DFT results

compound	symmetry	functional	result
C22H20CuN4O6	P-1	r2SCAN+rVV10	elastic stiffness constant C24 -1.6 GPa; elastic stiffness constant C25 -0.5 GPa; elastic stiffness constant C26 -26.1 GPa; elastic stiffness constant C34 -0.1 GPa; elastic stiffness constant C35 8.2 GPa; elastic stiffness constant C36 2.3 GPa
MgNi2RhB	P4/mmm	r²SCAN	elastic stiffness constant C11 346 GPa; elastic stiffness constant C12 78.5 GPa; elastic stiffness constant C13 83.2 GPa; elastic stiffness constant C33 412 GPa; elastic stiffness constant C44 68.3 GPa; elastic stiffness constant C66 58.7 GPa
Zr4C3	C2/m	r²SCAN	elastic stiffness constant C44 119 GPa; elastic stiffness constant C55 118 GPa; elastic stiffness constant C66 101 GPa; elastic stiffness constant C15 3.0 GPa; elastic stiffness constant C25 2.0 GPa; elastic stiffness constant C35 -11.4 GPa
TlGdS2	R-3m	r2SCAN+rVV10	elastic stiffness constant C11 93.2 GPa; elastic stiffness constant C12 27.0 GPa; elastic stiffness constant C13 33.5 GPa; elastic stiffness constant C33 86.1 GPa; elastic stiffness constant C44 29.8 GPa; elastic stiffness constant C14 11.5 GPa
LaSc2O4	Cmcm	r²SCAN	elastic stiffness constant C11 296 GPa; elastic stiffness constant C12 113 GPa; elastic stiffness constant C13 109 GPa; elastic stiffness constant C22 261 GPa; elastic stiffness constant C23 130 GPa; elastic stiffness constant C33 278 GPa
CaCu2In5	Immm	r²SCAN	elastic stiffness constant C11 99.5 GPa; elastic stiffness constant C12 39.0 GPa; elastic stiffness constant C13 30.0 GPa; elastic stiffness constant C22 119 GPa; elastic stiffness constant C23 53.5 GPa; elastic stiffness constant C33 91.9 GPa
CrTaS4	P2/m	r2SCAN+rVV10	elastic stiffness constant C44 7.3 GPa; elastic stiffness constant C55 4.8 GPa; elastic stiffness constant C66 56.9 GPa; elastic stiffness constant C15 0.2 GPa; elastic stiffness constant C25 -1.6 GPa; elastic stiffness constant C35 0.1 GPa
La2IrGa2	C2/m	r²SCAN	elastic stiffness constant C44 28.1 GPa; elastic stiffness constant C55 34.9 GPa; elastic stiffness constant C66 17.6 GPa; elastic stiffness constant C15 -3.3 GPa; elastic stiffness constant C25 -4.1 GPa; elastic stiffness constant C35 -12.9 GPa
Bi2Ti3(PO4)6	R3	r²SCAN	elastic stiffness constant C15 0.9 GPa
Mg2ZnSi2	P-1	r²SCAN	elastic stiffness constant C45 -7.2 GPa; elastic stiffness constant C46 4.5 GPa; elastic stiffness constant C56 -11.9 GPa
C14H11GdN2O11	P-1	r2SCAN+rVV10	elastic stiffness constant C45 0.6 GPa; elastic stiffness constant C46 -6.7 GPa; elastic stiffness constant C56 0.1 GPa
MgRh4In3	I4/mmm	r²SCAN	elastic stiffness constant C11 278 GPa; elastic stiffness constant C12 90.7 GPa; elastic stiffness constant C13 119 GPa; elastic stiffness constant C33 249 GPa; elastic stiffness constant C44 93.4 GPa; elastic stiffness constant C66 65.6 GPa
Hf3Au2Al4	C2/m	r²SCAN	elastic stiffness constant C44 87.9 GPa; elastic stiffness constant C55 55.8 GPa; elastic stiffness constant C66 78.3 GPa; elastic stiffness constant C15 -13.7 GPa; elastic stiffness constant C25 2.4 GPa; elastic stiffness constant C35 -21.7 GPa
YIn2GaS6	C2/c	r2SCAN+rVV10	elastic stiffness constant C46 4.4 GPa
Hf3Rh2PdAl3	P-62m	r²SCAN	elastic stiffness constant C11 243 GPa; elastic stiffness constant C12 104 GPa; elastic stiffness constant C13 154 GPa; elastic stiffness constant C33 165 GPa; elastic stiffness constant C44 95.7 GPa
C8H6Cl2CuN2	C2/m	r2SCAN+rVV10	elastic stiffness constant C46 3.2 GPa
Ag2BiCuF8	P-1	r²SCAN	elastic stiffness constant C24 1.5 GPa; elastic stiffness constant C25 -1.4 GPa; elastic stiffness constant C26 -6.9 GPa; elastic stiffness constant C34 -5.0 GPa; elastic stiffness constant C35 -1.0 GPa; elastic stiffness constant C36 -0.8 GPa
C2H12F6N2O6P2U2	P-1	r2SCAN+rVV10	elastic stiffness constant C45 -1.5 GPa; elastic stiffness constant C46 -1.4 GPa; elastic stiffness constant C56 -6.1 GPa
Fe2RhPt6	C2/m	r²SCAN	elastic stiffness constant C44 124 GPa; elastic stiffness constant C55 81.5 GPa; elastic stiffness constant C66 122 GPa; elastic stiffness constant C15 23.1 GPa; elastic stiffness constant C25 4.9 GPa; elastic stiffness constant C35 -26.8 GPa
La5NiRe3O16	P-1	r2SCAN+U	elastic stiffness constant C11 238 GPa; elastic stiffness constant C12 123 GPa; elastic stiffness constant C13 119 GPa; elastic stiffness constant C22 236 GPa; elastic stiffness constant C23 123 GPa; elastic stiffness constant C33 198 GPa
KHgI3·H2O	Pna21	r2SCAN+rVV10	elastic stiffness constant C11 22.0 GPa; elastic stiffness constant C12 8.0 GPa; elastic stiffness constant C13 11.0 GPa; elastic stiffness constant C22 21.4 GPa; elastic stiffness constant C23 9.1 GPa; elastic stiffness constant C33 17.3 GPa
Ti3CTe	Cmcm	r²SCAN	elastic stiffness constant C11 230 GPa; elastic stiffness constant C12 85.6 GPa; elastic stiffness constant C13 94.3 GPa; elastic stiffness constant C22 158 GPa; elastic stiffness constant C23 109 GPa; elastic stiffness constant C33 295 GPa
C7H7N2NdO8	P-1	r2SCAN+rVV10	elastic stiffness constant C11 39.1 GPa; elastic stiffness constant C12 26.7 GPa; elastic stiffness constant C13 23.7 GPa; elastic stiffness constant C22 57.9 GPa; elastic stiffness constant C23 25.9 GPa; elastic stiffness constant C33 73.0 GPa
Pt3CuGa	C2/c	r²SCAN	elastic stiffness constant C11 312 GPa; elastic stiffness constant C12 194 GPa; elastic stiffness constant C13 151 GPa; elastic stiffness constant C22 273 GPa; elastic stiffness constant C23 182 GPa; elastic stiffness constant C33 333 GPa
BaSrMg2Sn2	P-3m1	r²SCAN	elastic stiffness constant C11 87.2 GPa; elastic stiffness constant C12 16.9 GPa; elastic stiffness constant C13 25.0 GPa; elastic stiffness constant C33 22.8 GPa; elastic stiffness constant C44 29.8 GPa; elastic stiffness constant C14 3.1 GPa
Fe4Ru8GaSi3	R-3m	r²SCAN	elastic stiffness constant C11 445 GPa; elastic stiffness constant C12 174 GPa; elastic stiffness constant C13 162 GPa; elastic stiffness constant C33 456 GPa; elastic stiffness constant C44 126 GPa; elastic stiffness constant C14 15.5 GPa
Sc2MgInC	P4/mmm	r²SCAN	elastic stiffness constant C11 200 GPa; elastic stiffness constant C12 47.5 GPa; elastic stiffness constant C13 48.9 GPa; elastic stiffness constant C33 144 GPa; elastic stiffness constant C44 68.5 GPa; elastic stiffness constant C66 67.9 GPa
CaCo4(TeO3)4Cl2	C2/c	r2SCAN+U+rVV10	elastic stiffness constant C44 22.8 GPa; elastic stiffness constant C55 21.1 GPa; elastic stiffness constant C66 20.7 GPa; elastic stiffness constant C15 -10.2 GPa; elastic stiffness constant C25 -1.0 GPa; elastic stiffness constant C35 -9.8 GPa
GdCuW2O8	P-1	r²SCAN	elastic stiffness constant C11 178 GPa; elastic stiffness constant C12 105 GPa; elastic stiffness constant C13 99.6 GPa; elastic stiffness constant C22 198 GPa; elastic stiffness constant C23 73.9 GPa; elastic stiffness constant C33 158 GPa
UOCl2	Pbam	r2SCAN+U	elastic stiffness constant C44 10.5 GPa; elastic stiffness constant C55 16.9 GPa; elastic stiffness constant C66 11.9 GPa
La2FeC	Immm	r2SCAN+rVV10	elastic stiffness constant C11 199 GPa; elastic stiffness constant C12 11.1 GPa; elastic stiffness constant C13 15.8 GPa; elastic stiffness constant C22 95.8 GPa; elastic stiffness constant C23 22.0 GPa; elastic stiffness constant C33 52.7 GPa
CuAu2InTe4	I-42m	r2SCAN+rVV10	elastic stiffness constant C11 64.0 GPa; elastic stiffness constant C12 55.9 GPa; elastic stiffness constant C13 55.2 GPa; elastic stiffness constant C33 75.8 GPa; elastic stiffness constant C44 18.0 GPa; elastic stiffness constant C66 16.5 GPa